| compound | case | theory | remark | result |
|---|---|---|---|---|
| pristine GaAs(110) | C atom (in C3H9Si; bonded to 3 H and Si; one of 3 alike) of the adsorbed product of the step SiMe3(NMe2) → SiMe3* + NMe2*, surface coverage 0.74 nm⁻² | HSE06 ΔSCF on r2SCAN+rVV10 geometries | not checked against measurements; the product may have lower forms | C 1s core-electron binding energy (CEBE) relative to that of C with 3 H and one Si as bonded neighbours in the free Me3SiNMe2 molecule -0.76 eV |
| the gas-phase reaction GeMe3(CH2tBu) → GeMe3 + CH2tBu | - | a collision-limit estimate on CCSD(T)//PBE0-D3(BJ) | not checked against measurements | log10 k$_∞$ (s⁻¹), upper bound, 200 °C -16.0; log10 k$_∞$ (s⁻¹), upper bound, 300 °C -9.6; log10 k$_∞$ (s⁻¹), upper bound, 400 °C -5.2 |
| the aqueous cleavage of the Si-N bond of SiF3-NH2 (a cluster model of silicon nitride) by water | 3 further explicit waters, in pure water, associative path | r2SCAN-D4/SMD//B3LYP-D4 | this method missed its lab check; no saddle was found, so a constrained structure stands in for it | relative Gibbs energy of TS1 (Si-O formation, 25 °C, separated reactants taken as zero) 19.0 kJ mol⁻¹ |
| amorphous In-Ga-Zn oxide (In:Ga:Zn = 2:2:1) | hydroxyl's O at interstitial H (charge +1) | r2SCAN with a full core hole | such values missed their lab check; a learned potential made the glass; some sites include a lasting rearrangement of the glass | O K-edge absorption centroid shift relative to the same atom without the defect, averaged over 16 sites 0.90 eV; O K-edge XANES centroid shift vs. the same atom without the defect (min of 16 sites) 0.62 eV; shift in the centre of gravity of the O K-edge absorption with respect to the same atom in the absence of the defect, maximum across 16 sites 1.29 eV; O K-edge XAS centroid shift std. dev. (1σ, 16 sites) 0.20 eV; ⟨ΔE$_{centroid}$⟩ (O K-edge XAS, same atom with defect minus without, mean over the 3 sites bonded to 1 Ga and 1 Zn) 0.77 eV; ⟨ΔE$_{centroid}$⟩ (O K-edge XAS, same atom with defect minus without, mean over the 3 sites bonded to 1 In and 1 Ga) 1.12 eV |
| amorphous indium zinc oxide with an atomic In:Zn ratio of 1:2 | O atom (neighbours Zn at 1.92 Å (which has 4 O), Zn at 1.99 Å (4 O), Zn at 2.11 Å (4 O), In at 2.12 Å (4 O); 2.94 Å from the defect) at an O vacancy (charge +1; the missing O was bonded to 1 In and 3 Zn; nearest metals In at 2.2 Å, Zn at 2.4 Å, Zn at 2.5 Å, Zn at 2.6 Å and Zn at 3.3 Å) | DFT-r2SCAN | not checked against measurements; a learned potential made the glass; the structure isn't a minimum in HSE06; it may ionize in a larger cell; this form is never the stable one in HSE06 | A$_{iso}$(¹⁷O) -60.2 MHz; ¹⁷O hyperfine coupling A$_{xx}$ (smallest-magnitude principal value) -45.7 MHz; ¹⁷O hyperfine coupling A$_{yy}$ (intermediate-magnitude principal value) -46.0 MHz; ¹⁷O hyperfine principal value (largest in magnitude) -89.0 MHz |
| 4H-SiC (P63mc) with As on 1.56% of the Si sites (7.6×10²⁰ cm⁻³) | periodic array of neutral dopants, site beside 4 C (quasi-cubic), at the undoped r2SCAN lattice, site symmetry 3m, no spin-orbit coupling | TASK on r2SCAN geometries | not checked against measurements; another form is close in energy, and other methods may prefer it | energy shift on doping of the lowest component of the split conduction band minimum -0.113 eV; spectral weight (split conduction band edge, lowest level) 27 %; doping-induced energy shift of the second level from the bottom of the split CB edge manifold -0.049 eV; spectral weight of the first excited sublevel of the split conduction band minimum (CBM) 65 % |
| monoclinic (P21/c) Hf0.5Zr0.5O2 with Al on 6.25% of the cation sites, Ga on 6.25% of the cation sites and compensating vacancies on 3.12% of the O sites | stress-free, one quasi-random Hf14Zr14Al2Ga2O62 cell | r2SCAN+rVV10 | - | Born effective charge Z* of Al (average) 3.40 e; Born effective charge Z* of Hf (average) 5.09 e; Born effective charge Z* of Zr (average) 5.14 e; Born effective charge Z* of Ga (average) 3.43 e; Born effective charge Z* of O (average) -2.53 e |
| interstitial H in amorphous In-Ga-Zn oxide (In:Ga:Zn = 5:1:6) | charge +1, as a hydroxyl whose O is bonded to In at 2.24 Å, In at 2.28 Å, In at 2.34 Å, with the next O 1.68 Å from H | DFT-r2SCAN | a learned potential made the glass; this method's wavenumbers just missed their lab check | O-H stretching vibration wavenumber without anharmonic correction 3077 1/cm; d_O-H 0.996 Å; net charge on H by Bader partitioning 0.60 e |
| anatase TiO2 with 7 Ge for Ti in 8 formula units | one quasi-random cell, stress-free, space group P-42m | r2SCAN+rVV10 | not checked against measurements | average Ge bond length 1.887 Å; effective number of nearest neighbors around Ge 6; average Ti bond length 1.934 Å; effective number of nearest neighbors around Ti 6 |
| amorphous Ta2O5 with 4.7 OH per nm² | tricarbonyl(trimethylenemethane)ruthenium adsorbed on a full inhibitor layer of acetic acid (bound by AcOH + OH* → C2H3O2* + H2O; 3.9 per nm²), 1.27 nm² cell | HSE06-D3(BJ)//r2SCAN+rVV10 | not checked against measurements; one patch of a glass that a learned potential made; the slab has a lower form | non-dissociative adsorption energy (negative if bound) -0.89 eV |
| gas-phase dissociation i-Si4H10⁺ → Si(SiH3)3 + H⁺ | - | ωB97M-V//ωB97X-D3(BJ) | not checked against measurements | dissociation energy D_0 8.12 eV |
| a-SiO$_2$ with a low mass density | one Xe atom, single-cell bottleneck in a ring containing 9 silicon and 9 oxygen atoms, center-to-nearest-atom distance 2.56 Å in the pristine glass, closest approach 2.98 Å between Xe and O | rev-vdW-DF2 on r2SCAN+rVV10 geometries | not checked against measurements; the glass is a bond-switching model | permeation energy barrier ΔE$_{perm}$ (top of the easiest pathway through the glass, with the free gas as zero) 0.50 eV; diffusion barrier (highest point on the lowest-barrier path through the glass, relative to the lowest-energy site) 0.83 eV |
| anatase TiO$_2$ co-doped with 1 Be and 2 Sb on Ti sites per 8 formula units | most stable configuration found, fully relaxed cell, P1 symmetry | r2SCAN+rVV10 | not checked against measurements | effective number of nearest neighbors around Sb 5.9; largest Sb displacement magnitude u$_{max}$ from ideal positions 0.08 Å; average Be bond length 1.572 Å; shortest Be bond length 1.549 Å; effective number of nearest neighbors around Be 3; largest Be displacement magnitude u$_{max}$ from ideal positions 0.88 Å |
| ZrO$_2$ in the polar orthorhombic Pca2_1 structure with Al replacing 6.25% of the cations and O vacancies on 1.56% (compensating) and 3.12% (uncompensated) of the O sites | σ = 0, single SQS configuration, Zr$_{30}$Al$_2$O$_{61}$ | HSE06 on r2SCAN+rVV10 geometries | not checked against measurements | theoretical band gap E$_g$ (counting any defect levels) 1.62 eV |
| amorphous phase of In-Ga-Zn-O with 3:1:2 cation stoichiometry | 96 O atoms, pristine, quenched model 1 | DFT-r2SCAN | not checked against measurements; a learned potential made the glass | O 1s XPS binding energy shift from the all-O average (initial-state approximation, mean of the 3 sites bonded to 2 Ga and 1 Zn) 0.15 eV; O 1s XPS binding energy shift from the all-O average (initial-state approximation, mean of the 10 sites bonded to 2 In and 1 Ga) -0.17 eV; mean deviation of the initial-state 1s binding energy from the all-oxygen average for the 6 oxygen atoms bonded to 2 In, 1 Ga and 1 Zn 0.16 eV; O 1s XPS binding energy shift from the all-O average (initial-state approximation, mean of the 6 sites bonded to 2 In and 1 Zn) -0.45 eV; O 1s XPS binding energy shift from the all-O average (initial-state approximation, mean of the 8 sites bonded to 2 In and 2 Zn) 0.09 eV; initial-state O 1s core-level shift (CLS) from the mean binding energy of all O sites, averaged over the 5 with 3 In nearest neighbours -0.19 eV |
| CH$_3$NCO* fragmentation step giving CH$_3$N* + CO* on an Ru(10$\bar{1}$1) slab | - | r2SCAN+rVV10//rev-vdW-DF2 | the same calculation in rev-vdW-DF2 missed its lab check | energy barrier for the surface reaction from the adsorbed initial state 0.42 eV; apparent activation energy relative to the gas-phase reactant -2.00 eV |